First-principles data

## MnNi5Fe2 (I4/mmm), -3% (001) biaxial strain, out-of-plane dimension fixed
DFT (PBEsol) results
remark: doubtful
E(ε) − E(0): 28.52 meV/atom

## inverse perovskite Sr3SnO, [110], [001] shear strain component = +1.5%
WC results
E(ε) − E(0): 0.744 meV/atom
shear stress: 0.614 GPa

## Ca2PbCl6 (P-31m), +1.5% (0001) biaxial strain, out-of-plane dimension fixed
vdW-DF-cx results
E(ε) − E(0): 2.219 meV/atom
average of the two in-plane principal stresses (tension taken as positive): 0.792 GPa

## Sr4Zr3O10 (I4/mmm), +2% uniaxial strain along [110]
DFT (r2SCAN) results
E(ε) − E(0): 3.457 meV/atom
σ (uniaxial, tension positive): 3.890 GPa

## Ag9Cu (P4/m), -1.5% equibiaxial strain in (100)
GFN1-xTB (tight binding) results
E(ε) − E(0): 2.356 meV/atom
average of the two in-plane principal stresses (tension taken as positive): -1.384 GPa

## FeSi-type RuGe, uniaxial [001] strain of -0.75%
DFT (PBEsol) results
E(ε) − E(0): 0.470 meV/atom
σ (uniaxial, tension positive): -1.216 GPa

## Xe (Im-3m), +2.4% shear strain between [001] and [110]
DFT (LDA) results
E(ε) − E(0): 0.552 meV/atom
shear stress: 0.148 GPa

## Pt7Pb (Fm-3m), +1% equibiaxial strain in (110)
EAM (force field) results
E(ε) − E(0): 0.718 meV/atom
average of the two in-plane principal stresses (tension taken as positive): 0.739 GPa

## In4AlP4Sb (Imm2), +1.5% biaxial strain in the (001) plane
LAK results
E(ε) − E(0): 3.297 meV/atom
average of the two in-plane principal stresses (tension taken as positive): 1.370 GPa

## W5Ta (P4/mmm), -1% equibiaxial strain in (001)
PET-OMAD-S (machine-learned potential) results
E(ε) − E(0): 4.176 meV/atom
average of the two in-plane principal stresses (tension taken as positive): -4.249 GPa

## PtAu5 (P-62m), uniaxial [1-100] strain of -1%
DFT (PBEsol) results
remark: doubtful
E(ε) − E(0): 0.897 meV/atom

## Sr4Li3AgTe4F4 (I-42m), uniaxial [110] strain of -1%
DFT (PBEsol) results
E(ε) − E(0): 0.484 meV/atom
σ (uniaxial, tension positive): -0.716 GPa